Calculated properties

At the hybrid DFT (HSE06) level, Ca2BiBr [R-3m, no. 166] (uniaxially strained by +1% along [0001]) shows a unit-cell parameter a of 4.631 angstrom, a lattice parameter c of 21.74 angstrom, a density ρ of 4.554 g/cc, a mean NN distance of 3.177 angstrom, a d_min(Bi–first shell) of 3.120 angstrom and a longest Bi–X distance (X = first-shell neighbor) of 3.120 angstrom.
According to hybrid DFT (HSE06), Ba2LaRuO6 [P-1] (+0.5% biaxial strain in the (100) plane) (remark: not the ground state) has a unit-cell parameter a of 5.996 angstrom, a unit cell dimension b of 6.038 angstrom, a lattice parameter c of 6.070 angstrom, a density ρ of 6.503 g/cc, a mean NN distance of 2.154 angstrom and a d_min(Ba–first shell) of 2.766 angstrom.
At the rVV10 level, Sn3ZrS7Te [P3m1] shows a unit-cell parameter a of 3.769 angstrom, a lattice parameter c of 23.84 angstrom, a density ρ of 4.525 g/cc and a mean NN distance of 2.646 angstrom.
At the r2SCAN+D3(BJ) level, TaNbCSe2 [C2/m, no. 12] shows a unit-cell parameter a of 18.21 angstrom, a unit cell dimension b of 3.319 angstrom, a lattice parameter c of 5.754 angstrom, a density ρ of 8.522 g/cc, a mean NN distance of 2.384 angstrom and a β angle of the conventional unit cell of 95.97 degrees.
At the DFT (r2SCAN) level, Ba2SrPbTe4 [P2/m, no. 10] shows a unit-cell parameter a of 8.376 angstrom, a unit cell dimension b of 4.841 angstrom, a lattice parameter c of 8.394 angstrom, a density ρ of 5.587 g/cc, a mean NN distance of 3.385 angstrom and a β angle of the conventional unit cell of 109.5 degrees.
At the DFT (r2SCAN) level, CaAl2C2 [P-3m1, no. 164] shows a unit-cell parameter a of 3.461 angstrom, a lattice parameter c of 6.256 angstrom, a density ρ of 3.021 g/cc, a mean NN distance of 2.182 angstrom and a mean Ca–neighbor distance (12 nearest neighbors) of 2.868 angstrom.
At the DFT (r2SCAN) level, ordered Mg0.5Zn0.5S0.5Se0.5 [P6_3mc, no. 186] shows a unit-cell parameter a of 4.017 angstrom, a lattice parameter c of 13.04 angstrom, a density ρ of 3.659 g/cc and a mean NN distance of 2.395 angstrom.
According to hybrid DFT (HSE06), MgHg2Zn3S6 [P3m1, no. 156] (external pressure of 1 GPa) has a unit-cell parameter a of 3.951 angstrom, a lattice parameter c of 19.54 angstrom, a density ρ of 5.118 g/cc, a mean NN distance of 2.389 angstrom, a d_min(S–first shell) of 2.334 angstrom and a longest S–X distance (X = first-shell neighbor) of 2.520 angstrom.